First-principles data

addition reaction MoO2Br2 + CH3OH → MoO(CH3O)(OH)Br2 in the gas phase
functional: ωB97X-D3(BJ)
H-O distance (broken bond, in the product): 4.14 Å
H-O Mayer bond order (broken bond, in the product): 0.00
Mo-O distance (new bond in the product): 1.83 Å
Mo-O Mayer bond order (new bond in the product): 1.10
H-O distance (new bond in the product): 0.96 Å
H-O Mayer bond order (new bond in the product): 0.94

clean Cu(111), reaction [C6H5N]H* + RuO4 → [C6H5N]ORuO2(OH)* at a full inhibitor layer of aniline (bound by aniline → C6H6N* + ½ H2; 5.4 per nm²), less one molecule per cell,, 1.48 nm² surface unit cell
functional: r2SCAN+rVV10
reacting H-O distance at the transition state: 1.47 Å
reacting C-O distance at the transition state: 1.81 Å
reacting C-H distance at the transition state: 1.18 Å

Nb–O bond cleavage in NbO(OH)2-ONbO(OH)2 (a cluster model of Nb2O5) by F⁻ in aqueous solution, 3 additional explicit water molecules, 1 M etchant, pathway in which the metal first binds the incoming group
functional: LC-ωPBE-D3(BJ)/SMD//B3LYP-D4
remark: this method missed its lab check; includes the metal's uptake of water; the metal may hold too few waters; forms with a further bridge, which can be much lower, were left out
Gibbs energy of the reactant complex relative to the separated reactants (25 °C): 1.4 kJ/mol
Gibbs energy of the first transition state relative to the separated reactants (Nb-F forms, 25 °C): 19.8 kJ/mol
Gibbs energy of the intermediate relative to the separated reactants (with the bond whole and a new group other than water on the metal, 25 °C): -30.0 kJ/mol
Gibbs energy of the second transition state relative to the separated reactants (Nb-O breaks, 25 °C): 20.9 kJ/mol
Gibbs energy of the product complex relative to the separated reactants (25 °C): -2.9 kJ/mol

amorphous SiO2 after drying, with exposed, strained Si and a free OH coverage of 1.4 per nm², reaction MoO2Cl2 → MoO2Cl2* (in which the surface's O-Si bond parts) at a full inhibitor layer of butanethiol (bound by BuSH → C4H9S* + H*; 0.7 per nm²), 1.45 nm² surface unit cell
functional: HSE06-D3(BJ)//r2SCAN+rVV10
remark: not checked against measurements; an unconfirmed saddle; one patch of a glass that a learned potential made; the slab has a lower form
transition-state energy (relative to the separated reactants): -0.61 eV
activation barrier (from the adsorbed state): 0.20 eV

amorphous phase of InGaZnO4 (3 K/ps quench), O atom (bonded to 2 In, 1 Ga and 1 Zn; 3.16 Å from the defect) at interstitial H (charge -1; as H on metal; nearest metals In at 1.9 Å, Zn at 1.9 Å, Zn at 2.5 Å, In at 3.2 Å and In at 3.3 Å)
functional: HSE06 on r2SCAN geometries
remark: such values missed their lab check; a learned potential made the glass; usually not the lowest form at this charge; includes a lasting rearrangement of the glass
quadrupole coupling C_Q of ¹⁷O: 2.03 MHz

the reaction SiBr3I* → SiBr2I* + Br* on Si-terminated hexagonal MoSi2(10-11)
functional: harmonic transition-state theory on RPBE//rev-vdW-DF2
remark: the surface itself rearranges; the reactant is unbound in this method, so this means little
log10 of the forward rate constant in s⁻¹ (200 °C): 4.3
log10 of the forward rate constant in s⁻¹ (300 °C): 5.8
log10 of the forward rate constant in s⁻¹ (400 °C): 6.8

clean Si(111)-2×2 with adatoms, band of the wag of SiH2 bonded to C and Si (mixed with the rock of CH3 bonded to Si; Si-C stretch of CH3 bonded to Si; one mode per cell) at the reacting site after the step SiH3CH3(g) → SiH2CH3* + H* (at an adatom and the nearest rest atom (bare Si and bare Si)), 1.5 nm² supercell
functional: r2SCAN+rVV10
remark: the product may have lower forms
share of the named motion in the band: 41 %

TeF5⁻ formation by electron attachment to gas-phase TeF6 with loss of a neutral fluorine atom
functional: B2GP-PLYP-D3(BJ)//ωB97X-D3(BJ)
remark: not checked against measurements
thermochemical threshold energy at 0 K: -1.07 eV

gas-phase reaction Mo(PhEt)(CO)3 → Mo(CO)3 + PhEt, PhEt: ethylbenzene
functional: PBE0-D3(BJ)
remark: not checked against measurements
bond dissociation enthalpy at 298 K: 258.8 kJ/mol
reaction entropy at 298 K and 1 bar: 187 J/(mol K)

fluorine substituting for oxygen in amorphous indium zinc oxide with In:Zn = 1:5, O site originally coordinated by four Zn atoms at 1.93, 1.99, 2.04 and 2.07 Å
functional: HSE06 (relaxed in HSE06)
remark: a learned potential made the glass; not checked against measurements; one site in one model; in a larger cell the conduction band may take its electrons
transition level below conduction band (+1/-1): -1.12 eV

F-doped SnO2 (P42/mnm, 3.12% of O sites substituted, 1.7×10²¹ cm⁻³), neutral dopants on a regular lattice, r2SCAN cell of the dopant-free crystal, SOC off
functional: TASK on r2SCAN geometries
remark: the same calculation in HSE06 missed its lab check
computed change in the band gap on doping (between the host-like band edges): -0.093 eV

molecule of H2 occupying an interstice in an amorphous oxide of In and Zn in the atomic ratio 1:3, EF = EC, H2 gas reference
functional: r²SCAN
remark: a learned potential made the glass; not checked against measurements
standard deviation over sites beside voids of the formation energy (charge 0, where H2 stays whole): 0.21 eV